DFT results

At the HSE06 level, rock-salt BaTe (space group Fm-3m) shows an enthalpy of formation of -2.05 eV atom⁻¹. In the lab, BaTe (Fm-3m) shows a formation enthalpy of -64.4 kcal/mol, or -1.4 eV/atom (298 K).

According to HSE06, monoclinic AgO (space group P2₁/c) has an enthalpy of formation of 0.10 eV atom⁻¹. In experiments on it, the formation enthalpy is -12.15 kJ/mol (298 K).

According to r2SCAN, rhombohedral ZnSiF₆ (space group R-3) has an enthalpy of formation of -3.12 eV atom⁻¹.

According to r2SCAN, Cd2MnTe3 (space group Imm2) has an enthalpy of formation of -0.57 eV atom⁻¹.

According to r2SCAN, orthorhombic ScMoSi (space group Pnma) has an enthalpy of formation of -0.66 eV atom⁻¹.

According to r²SCANh, monoclinic Ba(SCN)Cl (space group P2₁/m) has an enthalpy of formation of -1.32 eV atom⁻¹.

According to r2SCAN, Mn4FeGa5 (space group P4/mmm) has an enthalpy of formation of -0.20 eV atom⁻¹.

At the r²SCAN+rVV10 level, orthorhombic Sr₅Si₇ (space group Cmcm) (no spin) shows an enthalpy of formation of -0.49 eV atom⁻¹.

At the r2SCAN level, inverse Heusler Fe₂CoGa shows an enthalpy of formation of -0.12 eV atom⁻¹.

At the r2SCAN level, orthorhombic K₂PdAs₂ (space group Cmcm) shows an enthalpy of formation of -0.63 eV atom⁻¹.

At the r²SCANh level, orthorhombic BiInO₃ (space group Pna2₁) shows an enthalpy of formation of -1.51 eV atom⁻¹.

At the r²SCAN+rVV10 level, tetragonal AgIn₅Se₈ (space group P-42m) shows an enthalpy of formation of -0.62 eV atom⁻¹.

According to r²SCAN+rVV10, triclinic Zr₇N₈ (space group P-1) has an enthalpy of formation of -1.96 eV atom⁻¹.

At the r²SCAN+rVV10 level, ZnTa2O6 (space group P42/mnm) shows an enthalpy of formation of -2.83 eV atom⁻¹.

At the r²SCAN+rVV10 level, orthorhombic CsPrMnTe₃ (space group Cmcm) shows an enthalpy of formation of -1.34 eV atom⁻¹.

At the r2SCAN level, hexagonal MgCu₂ (space group P6₃/mmc) shows an enthalpy of formation of -0.12 eV atom⁻¹. When MgCu2 (cubic, Fd-3m) is measured, the formation enthalpy is -0.121 eV/atom (298 K).

At the r2SCAN level, triclinic Na₃InO₃ (space group P-1) shows an enthalpy of formation of -1.60 eV atom⁻¹.

At the r²SCAN+rVV10 level, MoPt2 (space group Immm) shows an enthalpy of formation of -0.39 eV atom⁻¹.

At the rVV10 level, As3Te2S (space group P-3m1) shows an enthalpy of formation of -0.03 eV atom⁻¹.

According to r2SCAN, orthorhombic PrMg₂Rh (space group Cmcm) has an enthalpy of formation of -0.45 eV atom⁻¹.

At the r²SCAN+rVV10 level, stannite Cu₂CdGeSe₄ shows an enthalpy of formation of -0.40 eV atom⁻¹.

According to r2SCAN, hexagonal Y₂CSe (space group P6₃/mmc) has an enthalpy of formation of -1.40 eV atom⁻¹.

According to HSEsol, trigonal Tl₂Se (space group P-3m1) has an enthalpy of formation of -0.36 eV atom⁻¹. In the lab, Tl2Se (tetragonal, P4/n) shows a formation enthalpy of -93.3 kJ/mol, or -0.322 eV/atom (298 K).

At the r²SCAN+D4 level, pyrophyllite dehydroxylate (Al₂Si₄O₁₁) shows an enthalpy of formation of -3.10 eV atom⁻¹.